According to Boltzmann equation in PET-MAD, on a structure that the potential relaxed and DFT didn't, RbInO2 (R-3m, #166) (temperature: 300) has a relative coherence contribution to the lattice thermal conductivity at 300 K (BTE, machine-learned potential) of 2 %, a fraction of the scattering of heat-carrying phonons arising from four-phonon (4ph) processes at 300 K in a Boltzmann transport calculation with a machine learning interatomic potential (MLIP) of 10 % and a phonon mean-free-path at a normalised accumulated thermal conductivity of 0.5 at 300 K (Peierls–Boltzmann equation, ML interatomic potential) of 22.5 nm. According to Boltzmann equation in PET-MAD, on a structure that the potential relaxed and DFT didn't, alpha-PbO2-type titania (temperature: 300) has a relative coherence contribution to the lattice thermal conductivity at 300 K (BTE, machine-learned potential) of 14 %, a fraction of the scattering of heat-carrying phonons arising from four-phonon (4ph) processes at 300 K in a Boltzmann transport calculation with a machine learning interatomic potential (MLIP) of 9 % and a phonon mean-free-path at a normalised accumulated thermal conductivity of 0.5 at 300 K (Peierls–Boltzmann equation, ML interatomic potential) of 12.2 nm. At the Boltzmann equation in PET-MAD, on a structure that the potential relaxed and DFT didn't level, YNb3S6 (R32, #155) (temperature: 300) shows a relative coherence contribution to the lattice thermal conductivity at 300 K (BTE, machine-learned potential) of 1 %, a fraction of the scattering of heat-carrying phonons arising from four-phonon (4ph) processes at 300 K in a Boltzmann transport calculation with a machine learning interatomic potential (MLIP) of 6 % and a phonon mean-free-path at a normalised accumulated thermal conductivity of 0.5 at 300 K (Peierls–Boltzmann equation, ML interatomic potential) of 63.3 nm. At the Boltzmann equation in PET-MAD, on a structure that the potential relaxed and DFT didn't level, MgCdPtO4 (Imma, #74) (temperature: 300) shows a relative coherence contribution to the lattice thermal conductivity at 300 K (BTE, machine-learned potential) of 2 %, a fraction of the scattering of heat-carrying phonons arising from four-phonon (4ph) processes at 300 K in a Boltzmann transport calculation with a machine learning interatomic potential (MLIP) of 5 % and a phonon mean-free-path at a normalised accumulated thermal conductivity of 0.5 at 300 K (Peierls–Boltzmann equation, ML interatomic potential) of 72.1 nm. At the Boltzmann equation in PET-MAD, on a structure that the potential relaxed and DFT didn't level, Rb2Se3 (Cmc21, #36) (temperature: 300) shows a relative coherence contribution to the lattice thermal conductivity at 300 K (BTE, machine-learned potential) of 18 %, a fraction of the scattering of heat-carrying phonons arising from four-phonon (4ph) processes at 300 K in a Boltzmann transport calculation with a machine learning interatomic potential (MLIP) of 11 % and a phonon mean-free-path at a normalised accumulated thermal conductivity of 0.5 at 300 K (Peierls–Boltzmann equation, ML interatomic potential) of 9.3 nm. At the Boltzmann equation in PET-MAD, on a structure that the potential relaxed and DFT didn't level, LiTl2CoF6 (P-3m1, #164) (temperature: 300) shows a relative coherence contribution to the lattice thermal conductivity at 300 K (BTE, machine-learned potential) of 27 %, a fraction of the scattering of heat-carrying phonons arising from four-phonon (4ph) processes at 300 K in a Boltzmann transport calculation with a machine learning interatomic potential (MLIP) of 23 % and a phonon mean-free-path at a normalised accumulated thermal conductivity of 0.5 at 300 K (Peierls–Boltzmann equation, ML interatomic potential) of 2.0 nm. At the Boltzmann equation in PET-MAD, on a structure that the potential relaxed and DFT didn't level, osmium disulfide (Pnnm, #58) (temperature: 300, grain: 50) shows a relative coherence contribution to the lattice thermal conductivity at 300 K (BTE, machine-learned potential) of 0.0 %, a fraction of the scattering of heat-carrying phonons arising from four-phonon (4ph) processes at 300 K in a Boltzmann transport calculation with a machine learning interatomic potential (MLIP) of 7 %, a phonon mean-free-path at a normalised accumulated thermal conductivity of 0.5 at 300 K (Peierls–Boltzmann equation, ML interatomic potential) of 106.5 nm and a mean phonon thermal conductivity κph at 300 K and 50 nm grain size from the Boltzmann transport equation with a machine-learned interatomic potential of 10.98 W/m·K. According to Boltzmann equation in PET-MAD, on a structure that the potential relaxed and DFT didn't, LaPaO4 (R-3m, #166) (temperature: 300) has a relative coherence contribution to the lattice thermal conductivity at 300 K (BTE, machine-learned potential) of 9 %, a fraction of the scattering of heat-carrying phonons arising from four-phonon (4ph) processes at 300 K in a Boltzmann transport calculation with a machine learning interatomic potential (MLIP) of 5 % and a phonon mean-free-path at a normalised accumulated thermal conductivity of 0.5 at 300 K (Peierls–Boltzmann equation, ML interatomic potential) of 12.4 nm. According to Boltzmann equation in PET-MAD, on a structure that the potential relaxed and DFT didn't, LiNbO3-type zinc metatitanate (R3c, #161) (temperature: 300) has a relative coherence contribution to the lattice thermal conductivity at 300 K (BTE, machine-learned potential) of 12 %, a fraction of the scattering of heat-carrying phonons arising from four-phonon (4ph) processes at 300 K in a Boltzmann transport calculation with a machine learning interatomic potential (MLIP) of 11 % and a phonon mean-free-path at a normalised accumulated thermal conductivity of 0.5 at 300 K (Peierls–Boltzmann equation, ML interatomic potential) of 26.4 nm. According to Boltzmann equation in PET-MAD, on a structure that the potential relaxed and DFT didn't, ordered PtSe0.25S0.75 (P-42m, #111) (temperature: 300) has a relative coherence contribution to the lattice thermal conductivity at 300 K (BTE, machine-learned potential) of 0.0 %, a fraction of the scattering of heat-carrying phonons arising from four-phonon (4ph) processes at 300 K in a Boltzmann transport calculation with a machine learning interatomic potential (MLIP) of 9 % and a phonon mean-free-path at a normalised accumulated thermal conductivity of 0.5 at 300 K (Peierls–Boltzmann equation, ML interatomic potential) of 149.4 nm. At the Boltzmann equation in PET-MAD, on a structure that the potential relaxed and DFT didn't level, potassium selenide (Pnma, #62) (temperature: 300) shows a relative coherence contribution to the lattice thermal conductivity at 300 K (BTE, machine-learned potential) of 28 %, a fraction of the scattering of heat-carrying phonons arising from four-phonon (4ph) processes at 300 K in a Boltzmann transport calculation with a machine learning interatomic potential (MLIP) of 16 % and a phonon mean-free-path at a normalised accumulated thermal conductivity of 0.5 at 300 K (Peierls–Boltzmann equation, ML interatomic potential) of 4.2 nm. According to Boltzmann equation in PET-MAD, on a structure that the potential relaxed and DFT didn't, BaAlBO4 (P-6, #174) (temperature: 300) has a relative coherence contribution to the lattice thermal conductivity at 300 K (BTE, machine-learned potential) of 5 %, a fraction of the scattering of heat-carrying phonons arising from four-phonon (4ph) processes at 300 K in a Boltzmann transport calculation with a machine learning interatomic potential (MLIP) of 11 % and a phonon mean-free-path at a normalised accumulated thermal conductivity of 0.5 at 300 K (Peierls–Boltzmann equation, ML interatomic potential) of 22.5 nm.